Simulation summary

Formula  Space group  Case  Theory  Remark  Result  observed
In2AsBi  P4mm  sheet, 1 layer  r2SCAN+D3(BJ)  -  cleavage energy 0.57 J/m²  -
BaCdO2  P4/mmm, tetragonal  -  PBE+D3(BJ)  doubtful  electronic DOS in a window of about ±0.4 eV centered on the Fermi energy 0.120 states/eV per atom  -
Nb2RuPt  P4/mmm, tetragonal  (110) surface, thickness t = 4.0 Å  PBEsol  -  work function Φ 4.44 eV  -
YSc2In2N5  R-3m, rhombohedral  Al substituting for In (Al_In), on 1 of 6 sublattice sites  PBE  -  a-axis length 3.306 Å; lattice parameter c 39.51 Å; mean dopant-site bond length (CN = 6) 2.196 Å; ΔV_atom/V_atom -2.303 %  -
CaAl2Si2  P-3m1, trigonal  (11-20) surface, thickness t = 4.2 Å  PBE  -  surface energy σ 0.85 J/m²  -
rocksalt TiC  Fm-3m, cubic  (001) surface, thickness t = 4.3 Å  PBE  -  surface energy σ 1.77 J/m²  TiC (Fm-3m): mean surface energy 1.19 J/m² (polycrystal)
MoSeTe  P63mc, hexagonal  -  LDA  -  hole effective mass (harmonic mean over directions) 1.164 m_0; Hill shear modulus 36.27 GPa; E_VRH 87.69 GPa; c11 163.4 GPa; c12 40.15 GPa  -
MgZnHfSnO6  R3, rhombohedral  -  PBEsol  -  mean high-frequency relative permittivity 4.336; n∞ (orientational average) 2.082; birefringence Δn (ne − no) -0.042  -
TiS2  I41/amd, tetragonal  -  GFN1-xTB (tight binding)  -  computed maximum gap around the Fermi energy 0.271 eV; computed energy separation between the highest filled and lowest empty states 0.271 eV  TiS2 (C6, P-3m1): optical gap 0.7 eV (298 K, Ti1+xS2, x near 0)
RhPtAl2  P4/mmm, tetragonal  (110) surface, thickness t = 11.0 Å  LDA  -  surface energy σ 1.61 J/m²  -
B2 ScAg  Pm-3m, cubic  -  PBE  -  electronic DOS in a window of about ±0.4 eV centered on the Fermi energy 0.990 states/eV per atom  -
Sr2HfSnO6  I4/m, tetragonal  (100) surface, thickness t = 8.5 Å  PBEsol  -  electron affinity (EA) 3.53 eV  -
ordered W0.5Mo0.5Se2  C2/m, monoclinic  ultrathin sheet, 2-layer slab  PBE0@PBE  -  electron affinity (EA) 3.21 eV  -
MnAu2  I4/mmm, tetragonal  (001) surface, thickness t = 4.3 Å  r2SCAN  doubtful: it includes the strain energy of another functional's geometry  surface energy σ 1.18 J/m²  -
NiCu5  P4/mmm, tetragonal  (110) surface, thickness t = 5.3 Å  rSCAN  -  work function Φ 4.82 eV  -
cubic antiperovskite Ba3NBi  -  C substituting for N (C_N), x_C = 25%  PBEsol  -  a-axis length 5.512 Å; mean dopant-site bond length (CN = 6) 2.799 Å; ΔV_atom/V_atom 1.023 %  -